Calculated properties

HISS gives Os on Si's site in beta-Si3N4 in P63/m (net spin 1 μB at charge -1 and 0 μB at charge -2, in a metastable form at charge -1) (remark: one charge is never the lowest (negative U); the spin is unsure; such values missed their lab check) a vertical emission energy if radiative (electron capture at charge -1) of 3.35 eV, a vertical photoionization energy (electron release from charge -2) of 5.06 eV, a vertical emission energy if radiative (hole capture at charge -2) of 1.57 eV and a vertical photoionization energy (hole release from charge -1) of 3.27 eV.
CCSD(T)//ωB97X-D3(BJ) predicts that gaseous N2H2 (name: diazene) has a vertical ionization energy of 10.15 eV and an adiabatic ionization energy of 9.57 eV.
transition-state theory on r2SCAN+rVV10 predicts that the reaction [C5H13O2Si]* + Ru(tmm)(CO)3 → [C5H13O2Si]Ru(tmm)(CO)2* + CO (Ru(tmm)(CO)3 = tricarbonyl(trimethylenemethane)ruthenium) at a full inhibitor layer of trimethoxy(propyl)silane (bound by Si(nPr)(OMe)3 + H* → SiC5H13O2* + CH4O; 2.0 per nm²) on amorphous TiO2 with 4.1 OH per nm² (1.46 nm² cell, gas at 10 Pa) (remark: not checked against measurements; an unconfirmed saddle; one patch of a glass that a learned potential made; with estimated vibrations) has a log10 of the net rate per site in s⁻¹, ignoring competing reactions (150 °C) of -14.0, a log10 of the net rate per site in s⁻¹, ignoring competing reactions (250 °C) of -11.5 and a log10 of the net rate per site in s⁻¹, ignoring competing reactions (350 °C) of -9.8.
RPBE//rev-vdW-DF2 predicts that Mo/N-terminated β-Mo2N(001) with adsorbed MoF (remark: the same calculation in rev-vdW-DF2 missed its lab check) has a formation energy (against Mo(s), HF(g) and H2(g)) of 0.08 eV.
r2SCAN on HSE06 geometries gives a Ga atom occupying a Hf lattice site (GaHf) in ordered Hf0.5Zr0.5O2 in Pc (polar orthorhombic phase, Hf and Zr in alternate (001) planes, charge -2, spin 1/2, about C1 symmetry, nucleus: O with 1 Hf at 2.01 Å, 1 Zr at 2.10 Å and 1 Ga at 2.12 Å, 2.12 Å from the atom with the most spin) (remark: this charge is never the stable one; in a test radical the isotropic part was over 25% off the all-electron value) an isotropic ¹⁷O hyperfine coupling a of -54.6 MHz and an axial ¹⁷O hyperfine coupling b (A∥ = a + 2b) of -5.78 MHz.
RPBE predicts that beta-La (remark: the structure isn't fully relaxed; the lattice has imaginary phonons at 295 K in one or more functionals) has a lattice constant a of 5.383 Å. In the lab, it shows a = 5.304 Å (β, 293 K).
LAK on r2SCAN geometries predicts that an O atom (neighbours In at 2.10 Å (which has 6 O), In at 2.14 Å (6 O), In at 2.18 Å (6 O); 3.24 Å from the defect) at interstitial H (charge -1; as H on metal; nearest metals In at 1.8 Å, Zn at 1.8 Å, In at 2.8 Å, Zn at 2.8 Å and Zn at 3.0 Å) in In-Ga-Zn oxide (amorphous, 3:1:2 metal atomic ratio) (remark: such values missed their lab check; a learned potential made the glass; usually not the lowest form at this charge; includes a lasting rearrangement of the glass) has a quadrupole coupling C_Q of ¹⁷O of 2.80 MHz and a field-gradient asymmetry η of 0.87.
rev-vdW-DF2 gives the reaction H2* + F* → HF* + H* on Si-terminated C49-TiSi2(021) (axes a < c < b) a H-H distance in the transition state (breaking bond) of 0.85 Å, a H-F distance in the transition state (forming bond) of 1.43 Å, a magnitude of the transition state's imaginary frequency (rigid slab) of 451 cm-1, a net Bader charge on the adsorbate in the transition state of -0.72 e and a zero-point correction to the forward barrier of 0.06 eV.
ωB97M-V//ωB97X-D3(BJ) gives the gas-phase EI fragmentation pathway SnOCl + e⁻ → SnCl + O⁺ + 2e⁻ (remark: not checked against measurements) a thermochemical threshold energy at 0 K of 17.16 eV.
r2SCAN with semicore states gives a Ga atom (bonded to 5 O at 1.87 to 2.09 Å) in amorphous In-Ga-Zn oxide (In:Ga:Zn = 1:3:2) (defect-free, quenched sample 4) (remark: such values missed their lab check; a learned potential made the glass) a quadrupole coupling C_Q of ⁷¹Ga of -14.0 MHz.
optB88-vdW//rev-vdW-DF2 predicts that splitting of chemisorbed MoO2Cl2 into adsorbed MoO2Cl and a chlorine adatom on Si-terminated MoSi2(112) with the tetragonal structure (remark: this method puts whole depositions too far uphill; the surface itself rearranges) has a reaction energy (each species adsorbed separately) of -0.99 eV.
B2GP-PLYP-D3(BJ)//ωB97X-D3(BJ) gives the gas-phase dissociative ionization e⁻ + VCl3(NHMe) → VCl2(NHMe) + Cl⁺ + 2 e⁻ (remark: not checked against measurements; spin-contaminated) a thermochemical threshold energy at 0 K of 15.88 eV.
r2SCAN+rVV10 gives Co adatom on free-standing 1L 1H-MoTe2 with one top-face Te atom exchanged for O (where the adatom comes to rest after approaching the upper face) a Bader charge of Co of 0.16 e, a Hirshfeld moment of Co of 1.06 μB, a net spin moment of 1 μB, a shortest Co-O distance of 1.98 Å, a shortest Co-Mo distance of 2.30 Å and a shortest Co-Te distance of 2.50 Å.
r2SCAN+rVV10 predicts that the band of the O-H stretch of OH bonded to two Al (the lower in wavenumber of 2 such; 2 modes per cell) at the reacting site before the step O-H* + Hf(MeCp)2Me(OMe) → O-Hf(MeCp)2(OMe)* + CH4 on surface-hydroxylated α-Al2O3(0001) with bridge-bonded OH at an areal density of 15.3 nm⁻² (cell area 1.4 nm²) (remark: not checked against measurements) has an infrared intensity (per cell, field normal to the surface) of 15 km/mol.
rev-vdW-DF2 gives the reaction Ni(cyclo[C(CHCH3)CHCHCHCH])(EtCp)* → Ni(EtCp)* + cyclo[C(CHCH3)CHCHCHCH]* on Ni(111) a Ni-C distance in the transition state (breaking bond) of 2.59 Å, a magnitude of the transition state's imaginary frequency (rigid slab) of 29 cm-1, a net Bader charge on the adsorbate in the transition state of -0.50 e and a zero-point correction to the forward barrier of 0.02 eV.
r2SCAN+rVV10//rev-vdW-DF2 gives the reaction MoO2I2* + Si* → MoO2I* + SiI* on the Mo(321) surface (remark: the same calculation in rev-vdW-DF2 missed its lab check; no saddle, and the path may rise further; the top lies below the separated reactants or products) an energy of the proposed path's top above the separately adsorbed reactants of 1.47 eV.